Calculated properties

compound  case  theory  result
gaseous Ga(MeCp)Me2⁻  doublet, anion of: dimethyl(methylcyclopentadienyl)gallium  ωB97X-D3(BJ)  minimum Ga–C distance between central atom and ligand 2.012 angstrom; largest Ga–C separation between centre and ligand 3.565 angstrom; carbon–gallium–carbon angle 114 degrees; smallest C-Ga-MeCp angle 86 degrees; largest C-Ga-MeCp angle 116 degrees
gaseous GaMe2(OMe)  -  PBE0-D3(BJ)  shortest Ga-C distance, centre to ligand 1.943 angstrom; largest Ga-C separation between central Ga and a ligand C 1.953 angstrom; distance from the central Ga to the ligand O atom 1.790 angstrom; central Ga atomic charge from intrinsic atomic orbitals 1.04 e; Bader charge of the central Ga atom 1.47 e
gaseous GaMe2Ph  name: dimethyl(phenyl)gallium  ωB97X-D3(BJ)  minimum Ga–C distance between central atom and ligand 1.961 angstrom; largest Ga–C separation between centre and ligand 1.969 angstrom; min ∠C-Ga-C 118 degrees; largest C–Ga–C bond angle 124 degrees
gaseous GaCpMe2  -  PBE0-D3(BJ)  shortest Ga-C distance, centre to ligand 1.946 angstrom; largest Ga-C separation between central Ga and a ligand C 3.187 angstrom; central Ga atomic charge from intrinsic atomic orbitals 0.91 e; Bader charge of the central Ga atom 1.31 e
gaseous Ga(EtCp)3  -  PBE0-D3(BJ)  shortest Ga-C distance, centre to ligand 2.017 angstrom; largest Ga-C separation between central Ga and a ligand C 3.349 angstrom; central Ga atomic charge from intrinsic atomic orbitals 0.88 e; Bader charge of the central Ga atom 1.30 e
gaseous GaMe(nPr)  name: methyl(propyl)gallium  ωB97X-D3(BJ)  minimum Ga–C distance between central atom and ligand 1.995 angstrom; largest Ga–C separation between centre and ligand 2.003 angstrom; carbon–gallium–carbon angle 117 degrees